compound & space group & theory & E_f [eV atom⁻¹] \\
\hline
Na₂GaBO₄ & P1̄ & r2SCAN & -2.2 \\